Computed values

1. tetragonal TiTaN$_2$ (I4$_1$/amd, #141), one F atom captured by the N monovacancy, F next to 3 Ta and 3 Ti and 12 N: r2SCAN+rVV10 on rescaled r2SCAN geometries (remark: not checked against measurements; the real crystal is probably full of vacancies, unlike this ideal one) interstitial F–vacancy binding energy without zero-point correction (positive = attractive) 3.34 eV, energy released when the vacancy captures an interstitial F atom (positive if exothermic, with r²SCAN zero-point correction) 3.38 eV
2. WC (P-6m2), F trapped at a vacancy of C, F next to 6 W and 8 C: PBEsol on rescaled r2SCAN geometries (remark: not checked against measurements) interstitial F–vacancy binding energy without zero-point correction (positive = attractive) 4.48 eV, energy released when the vacancy captures an interstitial F atom (positive if exothermic, with r²SCAN zero-point correction) 4.54 eV
3. tetragonal Ti$_2$CN (I4$_1$/amd, #141), one F atom captured by the Ti monovacancy, F next to 5 Ti and 1 C, host C displaced off the lattice sites: RPBE on rescaled r2SCAN geometries (remark: not checked against measurements; the lowest interstitial has a host atom off its site, which may take a high barrier to reach; in the undisturbed crystal it would dissolve less, bind to vacancies much more strongly and perhaps move faster) interstitial F–vacancy binding energy without zero-point correction (positive = attractive) 3.87 eV, energy released when the vacancy captures an interstitial F atom (positive if exothermic, with r²SCAN zero-point correction) 3.88 eV
4. hexagonal hafnium metal (Hf) (P6$_3$/mmc, #194), bound vacancy–fluorine pair, F next to 3 Hf: r2SCAN (remark: not checked against measurements) interstitial F–vacancy binding energy without zero-point correction (positive = attractive) 0.74 eV, interstitial F–vacancy binding energy including zero-point energy (positive = attractive) 0.74 eV